Simulation summary

GaSBr (space group Pmmn) by rev-vdW-DF2 => cell volume per atom 23.0 Å3/atom
Ta2NbCN2 (space group Amm2) by PET-MAD-S 1.6 (machine-learned potential) (remark: without LO-TO splitting) => highest phonon wavenumber at q = 0 (without LO–TO splitting) 737 cm-1